Simulation summary

According to MACE-MPA-0 (machine-learned potential), In2Cu2Co2TiZr in P-4m2 has a frequency of the lowest Γ-point optical mode (negative values denote imaginary frequencies) of 44.74 cm-1.

According to DFT-PBEsol, Zn5S2SeTe2 in R3m has a frequency of the lowest Γ-point optical mode (negative values denote imaginary frequencies) of 32.99 cm-1.

At the DFT (LDA) level, germanium monosulfide in P3m1 shows a frequency of the lowest Γ-point optical mode (negative values denote imaginary frequencies) of 233.8 cm-1.

According to PBEsol+D3, LaHS2 in P21/m has a frequency of the lowest Γ-point optical mode (negative values denote imaginary frequencies) of -168.5 cm-1.

At the r2SCAN+D3(BJ) level, copper(I) tetracyanoborate in P-43m ((111)-plane biaxial strain: +2.4%) shows a frequency of the lowest Γ-point optical mode (negative values denote imaginary frequencies) of 83.69 cm-1, a mean electronic dielectric constant ε∞ of 3.120, a mean long-wavelength refractive index of 1.766 and a birefringence Δn (ne − no) of -0.033.

According to DFT-PBEsol, Ni2CuAl3 in Cmmm (at 10 GPa) has a frequency of the lowest Γ-point optical mode (negative values denote imaginary frequencies) of 90.22 cm-1.

According to PET-MAD-S 1.6 (machine-learned potential), MgTaAu2 in Pmmm has a frequency of the lowest Γ-point optical mode (negative values denote imaginary frequencies) of 69.08 cm-1.

According to DFT-r2SCAN, Mg3STe2 in Imm2 has a frequency of the lowest Γ-point optical mode (negative values denote imaginary frequencies) of 56.86 cm-1.

According to PET-OMat-S (machine-learned potential), Zn2RuZr in P4/mmm has a frequency of the lowest Γ-point optical mode (negative values denote imaginary frequencies) of 76.57 cm-1.

At the DFT-r2SCAN level, Cu2PS4 in I-42m (+2.4% biaxial strain in the (001) plane) shows a frequency of the lowest Γ-point optical mode (negative values denote imaginary frequencies) of 85.22 cm-1.

According to r2SCAN+D3(BJ), vanadium pentafluoride in P4/n (under an applied pressure of 3 GPa) has a frequency of the lowest Γ-point optical mode (negative values denote imaginary frequencies) of 96.91 cm-1.

According to SevenNet-0 (machine-learned potential), Pb3Si5 in I-42m has a frequency of the lowest Γ-point optical mode (negative values denote imaginary frequencies) of 31.67 cm-1.

At the DFT-r2SCAN level, W5AlTa4 in P4/mmm (under biaxial strain of +1% in the (001) plane, other dimensions fixed) shows a frequency of the lowest Γ-point optical mode (negative values denote imaginary frequencies) of 44.12 cm-1.

In experiments on GaP (F-43m) at ambient pressure, the electronic permittivity is 9.08 and the refractive index is 3.31. According to DFT-PBEsol, wurtzite gallium(III) phosphide in P6_3mc (under an applied pressure of 2 GPa) has a frequency of the lowest Γ-point optical mode (negative values denote imaginary frequencies) of 71.20 cm-1, a mean electronic dielectric constant ε∞ of 10.25 and a mean long-wavelength refractive index of 3.201.

At the rVV10 level, PbAl2Br6 in R3 (same cell size and shape as Ga2PbBr6) shows a frequency of the lowest Γ-point optical mode (negative values denote imaginary frequencies) of 32.36 cm-1.

At the DFT-HSE06 level, Zn2Ge in Fm-3m shows a frequency of the lowest Γ-point optical mode (negative values denote imaginary frequencies) of 131.7 cm-1.

According to DFT-r2SCAN, In6PAs5 in P3m1 has a frequency of the lowest Γ-point optical mode (negative values denote imaginary frequencies) of 29.01 cm-1, a mean κ_lat (T = 300 K) of 23.80 W/(m K), a basal-plane (⊥ c) lattice thermal conductivity at room temperature of 25.41 W/(m K) and an average κL at room temperature (isotopically pure) of 23.84 W/(m K).

At the DFT-r2SCAN level, silver dicyanamide in Pnma ((001)-plane biaxial strain: -1%) shows a frequency of the lowest Γ-point optical mode (negative values denote imaginary frequencies) of -44.94 cm-1, a mean electronic dielectric constant ε∞ of 3.458 and a mean long-wavelength refractive index of 1.859.

At the SevenNet-0 (machine-learned potential) level, KLaZr2O6 in P4/mmm shows a frequency of the lowest Γ-point optical mode (negative values denote imaginary frequencies) of -82.76 cm-1.

At the DFT-PBEsol level, Al2BiLaO6 in R3 shows a frequency of the lowest Γ-point optical mode (negative values denote imaginary frequencies) of 87.69 cm-1, a mean electronic dielectric constant ε∞ of 5.630 and a mean long-wavelength refractive index of 2.373.

According to rVV10, ZrHf3S5Te3 in P3m1 has a frequency of the lowest Γ-point optical mode (negative values denote imaginary frequencies) of 14.12 cm-1.

According to MACE-MPA-0 (machine-learned potential), K2SnH6 in P-3m1 has a frequency of the lowest Γ-point optical mode (negative values denote imaginary frequencies) of 71.03 cm-1.

At the DFT-HSE06 level, A15 AuTa3 ((001)-plane biaxial strain: -0.5%) shows a frequency of the lowest Γ-point optical mode (negative values denote imaginary frequencies) of 77.76 cm-1.

According to DFT-HSE06, In4ZnP4S in R3m has a frequency of the lowest Γ-point optical mode (negative values denote imaginary frequencies) of 40.09 cm-1.

According to DFT-HSE06, Pt8Mo in I4/mmm has a frequency of the lowest Γ-point optical mode (negative values denote imaginary frequencies) of 81.45 cm-1.

At the WC level, NiPdO2 in R-3m ((0001)-plane biaxial strain: +1%) shows a frequency of the lowest Γ-point optical mode (negative values denote imaginary frequencies) of 143.5 cm-1.

According to AM05, lithium peroxide in P4_2/mnm (+0.8% [100] uniaxial strain) has a frequency of the lowest Γ-point optical mode (negative values denote imaginary frequencies) of 101.8 cm-1.

According to rVV10, 3R-MoSe2 in R3m (-3% uniaxial strain along [11-20]) has a frequency of the lowest Γ-point optical mode (negative values denote imaginary frequencies) of 157.8 cm-1.

At the DFT-HSE06 level, Fe2CdSiP in I4mm shows a frequency of the lowest Γ-point optical mode (negative values denote imaginary frequencies) of 117.7 cm-1.

At the DFT-PBEsol level, MnLaAsO6 in P312 shows a frequency of the lowest Γ-point optical mode (negative values denote imaginary frequencies) of 119.8 cm-1.

At the PET-OMAD-S (machine-learned potential) level, InPd5 in P4/mmm shows a frequency of the lowest Γ-point optical mode (negative values denote imaginary frequencies) of 90.78 cm-1.

At the DFT-r2SCAN level, Al6GaP3As4 in C2/m shows a frequency of the lowest Γ-point optical mode (negative values denote imaginary frequencies) of 71.24 cm-1.